At the MS0 level, VWAl (11-20) (P3m1) (slab thickness = 10.8 Å) shows an electron work function of 4.56 eV.
According to DFT (r2SCAN), a film, in (110) orientation, of MgZrPd2 (thickness ≈ 9 Å, Sn substituted for the outermost Mg) has an electron work function of 4.22 eV.
According to DFT-LDA, NbSiSb (100) (P4/nmm) (slab thickness = 7.3 Å) has an electron work function of 4.58 eV.
At the vdW-DF2 level, Ir5InGa4 (110) (P4/mmm) (slab thickness = 8.5 Å) shows an electron work function of 4.93 eV.
At the DFT (r2SCAN) level, a film, in (110) orientation, of CrRh4 (thickness ≈ 13 Å, indexed as {210} in the underlying cubic cell, Cu substituted for the outermost Rh) shows an electron work function of 4.61 eV.
According to DFT (PBEsol), SrAuAs (11-20) (P-6m2) (slab thickness = 11.0 Å) has an electron work function of 3.62 eV.
At the DFT-LDA level, the (10-10) surface of Mg2Ni3P (P63/mmc) (12.7 Å film) shows an electron work function of 3.69 eV.
At the DFT (PBEsol) level, PuRh3 (111) (Pm-3m) (slab thickness = 6.8 Å) shows an electron work function of 4.13 eV.
At the DFT (r2SCAN) level, the (010) surface of Y3C (Immm) (9.9 Å film) shows an electron work function of 2.66 eV.
According to r²SCAN+rVV10, the (110) surface of Ta3Au (P4/mmm) (9.5 Å film) has an electron work function of 4.77 eV.
At the rev-vdW-DF2 level, a (0001) film of HfTa2Nb2 (about 10 Å thick (on the ordered crystal's own axes)) shows an electron work function of 4.25 eV.
At the DFT-LDA level, the (010) surface of Ba2IrPdIn4 (Amm2) (6.8 Å film) shows an electron work function of 2.85 eV.
According to hybrid DFT (HSE06), Mg4AlSn (101) (P4/mmm) (slab thickness = 3.9 Å) (remark: doubtful) has an electron work function of 3.73 eV.
According to r²SCAN+rVV10, WCo2Ni (100) (I4/mmm) (slab thickness = 5.4 Å) has an electron work function of 4.87 eV.
At the HISS level, a film, in (110) orientation, of MgIr8 (thickness ≈ 12 Å, indexed as {100} in the underlying cubic cell, Pt substituted for the outermost Ir) shows an electron work function of 5.35 eV.
At the DFT (r2SCAN) level, a (11-20) film of PtNiO2 (about 7 Å thick (on the ordered crystal's own axes)) (remark: not the ground state) shows an electron work function of 4.72 eV.
Measurements on Fe (α, Im-3m) find a work function of 4.5 eV (polycrystal, Richardson value with fitted prefactor, thermionic emission). According to AM05, the (0001) surface of Fe (R-3m) (3.9 Å film) has an electron work function of 4.95 eV.
At the DFT (PBEsol) level, Ba2Au (100) (I4/mcm) (slab thickness = 15.7 Å) shows an electron work function of 2.33 eV.
According to SOGGA, a film, in (110) orientation, of Co3Pt2Al (~8 Å slab cut parallel to the {110} planes of the tetragonal parent structure) has an electron work function of 4.99 eV.
According to DFT (PBEsol), CaAg2Ga2 (100) (P4/nmm) (slab thickness = 6.4 Å) has an electron work function of 3.73 eV.
According to rVV10, a nanosheet of Hf3S2SeTe3 (R3) (1-layer) has an electron work function of 4.76 eV.
At the DFT (PBEsol) level, Ni2ZnAl2 (0001) (P-3m1) (slab thickness = 4.9 Å) shows an electron work function of 4.48 eV.
At the r²SCAN+SOC level, Ti3GeC (110) (Cmcm) (slab thickness = 12.1 Å) shows an electron work function of 3.50 eV.
According to DFT (PBEsol), ZrNi5Al4 (110) (P4/mmm) (slab thickness = 6.1 Å) has an electron work function of 4.43 eV.
According to HSE12s, NiPS (100) (Pca21) (slab thickness = 10.9 Å) has an electron work function of 5.44 eV.
According to DFT (r2SCAN), the (110) surface of RuPtNi3Al5 (P4mm) (4.2 Å film) has an electron work function of 4.87 eV.
At the optB86b-vdW level, IrSbAs (110) (P21/c) (slab thickness = 8.5 Å) shows an electron work function of 4.71 eV.
At the DFT (PBEsol) level, the (110) surface of AuAg4Zn4 (I4/mmm) (18.6 Å film) shows an electron work function of 4.51 eV.
According to DFT (r2SCAN), a film, in (010) orientation, of Y6C2NTe3 (~11 Å thick ({11-20} of the parent hexagonal lattice), outermost Te replaced by S) has an electron work function of 2.94 eV.
According to DFT (r2SCAN), BaSr2Zn (110) (P4/mmm) (slab thickness = 11.2 Å) has an electron work function of 2.49 eV.
At the PBEsol+SOC level, the (100) surface of Co2Pt2Ni3 (C2/m) (4.0 Å film) shows an electron work function of 4.91 eV.
According to r²SCAN+D3(BJ), a nanosheet of HfZrNbS6 (P312) (1-layer) has an electron work function of 5.46 eV.